When Bi1 Mg2 Pd8 (C2/m) is calculated with DFT (r2SCAN), the mean atoms-in-molecules (AIM) basin volume for Mg is 5.5 Å³, the mean atoms-in-molecules (AIM) basin volume for Pd is 18.3 Å³ and the mean atoms-in-molecules (AIM) basin volume for Bi is 18.6 Å³.

When SrHfVO5 (C2/c) is calculated with r2SCAN+U, the mean atoms-in-molecules (AIM) basin volume for Sr is 17.1 Å³, the mean atoms-in-molecules (AIM) basin volume for Hf is 10.0 Å³, the mean atoms-in-molecules (AIM) basin volume for V is 8.6 Å³ and the mean atoms-in-molecules (AIM) basin volume for O is 15.5 Å³.

When MgPd4Zn2Sn (P4/mmm) is calculated with DFT (r2SCAN), the mean atoms-in-molecules (AIM) basin volume for Mg is 5.4 Å³, the mean atoms-in-molecules (AIM) basin volume for Pd is 19.2 Å³, the mean atoms-in-molecules (AIM) basin volume for Zn is 12.4 Å³ and the mean atoms-in-molecules (AIM) basin volume for Sn is 15.9 Å³.

When Be1 Cd1 Se2 (Pmc2₁) is calculated with DFT (r2SCAN), the mean atoms-in-molecules (AIM) basin volume for Cd is 21.1 Å³, the mean atoms-in-molecules (AIM) basin volume for Be is 2.5 Å³ and the mean atoms-in-molecules (AIM) basin volume for Se is 33.0 Å³.

When Mg1 Sn2 Y2 (Immm) is calculated with DFT (r2SCAN), the mean atoms-in-molecules (AIM) basin volume for Y is 19.1 Å³, the mean atoms-in-molecules (AIM) basin volume for Mg is 9.9 Å³ and the mean atoms-in-molecules (AIM) basin volume for Sn is 42.4 Å³.

When Cl8 Cs2 Hg3 (C2/m) is calculated with r2SCAN+rVV10, the mean atoms-in-molecules (AIM) basin volume for Cs is 37.3 Å³, the mean atoms-in-molecules (AIM) basin volume for Hg is 23.3 Å³ and the mean atoms-in-molecules (AIM) basin volume for Cl is 32.4 Å³.

When Mg1 O10 V4 (P1̄) is calculated with r2SCAN+U, the mean atoms-in-molecules (AIM) basin volume for Mg is 4.6 Å³, the mean atoms-in-molecules (AIM) basin volume for V is 7.3 Å³ and the mean atoms-in-molecules (AIM) basin volume for O is 14.8 Å³.

We ran DFT (r2SCAN) on Co1 La3 (P6₃/mcm) and found that its mean atoms-in-molecules (AIM) basin volume for La is 34.0 Å³ and its mean atoms-in-molecules (AIM) basin volume for Co is 23.3 Å³.

When Au2 Pt1 Zn7 (P3m1) is calculated with DFT (r2SCAN), the mean atoms-in-molecules (AIM) basin volume for Pt is 21.7 Å³, the mean atoms-in-molecules (AIM) basin volume for Au is 24.0 Å³ and the mean atoms-in-molecules (AIM) basin volume for Zn is 13.7 Å³.

We ran DFT (r2SCAN) on Sc2TaFe (P4mm) and found that its mean atoms-in-molecules (AIM) basin volume for Sc is 15.8 Å³, its mean atoms-in-molecules (AIM) basin volume for Ta is 24.3 Å³ and its mean atoms-in-molecules (AIM) basin volume for Fe is 21.2 Å³.

When Ge4 Ni3 (C2/m) is calculated with DFT (r2SCAN), the mean atoms-in-molecules (AIM) basin volume for Ni is 11.8 Å³ and the mean atoms-in-molecules (AIM) basin volume for Ge is 15.7 Å³.

When PrNi2B2C (I4/mmm) is calculated with DFT (r2SCAN), the mean atoms-in-molecules (AIM) basin volume for Pr is 17.2 Å³, the mean atoms-in-molecules (AIM) basin volume for Ni is 12.1 Å³, the mean atoms-in-molecules (AIM) basin volume for B is 6.7 Å³ and the mean atoms-in-molecules (AIM) basin volume for C is 13.8 Å³.

When Ca1 Si3 (I4/mmm) is calculated with DFT (r2SCAN), the mean atoms-in-molecules (AIM) basin volume for Ca is 13.5 Å³ and the mean atoms-in-molecules (AIM) basin volume for Si is 20.2 Å³.

We ran DFT (r2SCAN) on Ca₄PrO(BO₃)₃ (PrCOB) (Cm) and found that its mean atoms-in-molecules (AIM) basin volume for Ca is 11.9 Å³, its mean atoms-in-molecules (AIM) basin volume for Pr is 17.4 Å³, its mean atoms-in-molecules (AIM) basin volume for B is 1.6 Å³ and its mean atoms-in-molecules (AIM) basin volume for O is 16.1 Å³.

We ran DFT (r2SCAN) on YPt2Si2 (Fmmm) and found that its mean atoms-in-molecules (AIM) basin volume for Y is 14.8 Å³, its mean atoms-in-molecules (AIM) basin volume for Pt is 21.9 Å³ and its mean atoms-in-molecules (AIM) basin volume for Si is 13.6 Å³.

We ran DFT (r2SCAN) on Ir1 La1 Sn2 (Immm) and found that its mean atoms-in-molecules (AIM) basin volume for La is 22.9 Å³, its mean atoms-in-molecules (AIM) basin volume for Ir is 26.1 Å³ and its mean atoms-in-molecules (AIM) basin volume for Sn is 24.5 Å³.

When Au8 Bi3 Sn3 (C2/m) is calculated with DFT (r2SCAN), the mean atoms-in-molecules (AIM) basin volume for Au is 23.7 Å³, the mean atoms-in-molecules (AIM) basin volume for Sn is 21.9 Å³ and the mean atoms-in-molecules (AIM) basin volume for Bi is 26.0 Å³.

When Br2 Ca1 N2 (C2/m) is calculated with r2SCAN+rVV10, the mean atoms-in-molecules (AIM) basin volume for Ca is 13.7 Å³, the mean atoms-in-molecules (AIM) basin volume for N is 19.6 Å³ and the mean atoms-in-molecules (AIM) basin volume for Br is 41.5 Å³.

When Bi1 O3 Pt1 (P2₁/m) is calculated with DFT (r2SCAN), the mean atoms-in-molecules (AIM) basin volume for Bi is 17.2 Å³, the mean atoms-in-molecules (AIM) basin volume for Pt is 15.2 Å³ and the mean atoms-in-molecules (AIM) basin volume for O is 11.2 Å³.

We ran r2SCAN+rVV10 on As3 Ba2 Pa1 (C2/m) and found that its mean atoms-in-molecules (AIM) basin volume for Ba is 28.6 Å³, its mean atoms-in-molecules (AIM) basin volume for Pa is 22.4 Å³ and its mean atoms-in-molecules (AIM) basin volume for As is 36.9 Å³.

We ran DFT (r2SCAN) on Ba1 Cu1 Ge2 Pd1 (I4̄m2) and found that its mean atoms-in-molecules (AIM) basin volume for Ba is 25.6 Å³, its mean atoms-in-molecules (AIM) basin volume for Pd is 21.0 Å³, its mean atoms-in-molecules (AIM) basin volume for Cu is 15.9 Å³ and its mean atoms-in-molecules (AIM) basin volume for Ge is 22.0 Å³.

We ran DFT (r2SCAN) on La1 Pd4 Sc1 (Cmcm) and found that its mean atoms-in-molecules (AIM) basin volume for La is 22.8 Å³, its mean atoms-in-molecules (AIM) basin volume for Sc is 10.6 Å³ and its mean atoms-in-molecules (AIM) basin volume for Pd is 20.3 Å³.

We ran DFT (r2SCAN) on YAl₂ (yttrium dialuminide) (P6₃/mmc) and found that its mean atoms-in-molecules (AIM) basin volume for Y is 17.1 Å³ and its mean atoms-in-molecules (AIM) basin volume for Al is 21.8 Å³.

When ScFeGa2 (Pnma) is calculated with DFT (r2SCAN), the mean atoms-in-molecules (AIM) basin volume for Sc is 11.4 Å³, the mean atoms-in-molecules (AIM) basin volume for Fe is 15.4 Å³ and the mean atoms-in-molecules (AIM) basin volume for Ga is 18.8 Å³.

We ran r2SCAN+U on I8 Pu1 Rb6 (R3̄) and found that its mean atoms-in-molecules (AIM) basin volume for Rb is 30.5 Å³, its mean atoms-in-molecules (AIM) basin volume for Pu is 26.6 Å³ and its mean atoms-in-molecules (AIM) basin volume for I is 58.2 Å³.

When Ba2 F8 Sc1 (C2/m) is calculated with DFT (r2SCAN), the mean atoms-in-molecules (AIM) basin volume for Ba is 23.0 Å³, the mean atoms-in-molecules (AIM) basin volume for Sc is 8.2 Å³ and the mean atoms-in-molecules (AIM) basin volume for F is 13.9 Å³.

We ran DFT (r2SCAN) on BaNi3As3 (Pm-3n) and found that its mean atoms-in-molecules (AIM) basin volume for Ba is 26.1 Å³, its mean atoms-in-molecules (AIM) basin volume for Ni is 14.8 Å³ and its mean atoms-in-molecules (AIM) basin volume for As is 22.3 Å³.

We ran DFT (r2SCAN) on Ca1 Ga1 N1 Y2 (P4/mmm) and found that its mean atoms-in-molecules (AIM) basin volume for Ca is 13.7 Å³, its mean atoms-in-molecules (AIM) basin volume for Y is 17.5 Å³, its mean atoms-in-molecules (AIM) basin volume for Ga is 42.6 Å³ and its mean atoms-in-molecules (AIM) basin volume for N is 16.4 Å³.

We ran DFT (r2SCAN) on Ag2 Ba3 Sr1 (C2/m) and found that its mean atoms-in-molecules (AIM) basin volume for Ba is 48.7 Å³, its mean atoms-in-molecules (AIM) basin volume for Sr is 43.2 Å³ and its mean atoms-in-molecules (AIM) basin volume for Ag is 43.2 Å³.

When Br1 Cl1 I1 O1 Ta1 (C2/m) is calculated with r2SCAN+rVV10, the mean atoms-in-molecules (AIM) basin volume for Ta is 11.3 Å³, the mean atoms-in-molecules (AIM) basin volume for O is 14.5 Å³, the mean atoms-in-molecules (AIM) basin volume for I is 43.7 Å³, the mean atoms-in-molecules (AIM) basin volume for Br is 33.1 Å³ and the mean atoms-in-molecules (AIM) basin volume for Cl is 30.2 Å³.

We ran DFT (r2SCAN) on Fe2 Hf4 Sn5 (P2/m) and found that its mean atoms-in-molecules (AIM) basin volume for Hf is 15.6 Å³, its mean atoms-in-molecules (AIM) basin volume for Fe is 16.4 Å³ and its mean atoms-in-molecules (AIM) basin volume for Sn is 25.6 Å³.

When α-La₂W₂O₉ is calculated with DFT (r2SCAN), the mean atoms-in-molecules (AIM) basin volume for La is 17.7 Å³, the mean atoms-in-molecules (AIM) basin volume for W is 9.4 Å³ and the mean atoms-in-molecules (AIM) basin volume for O is 13.5 Å³.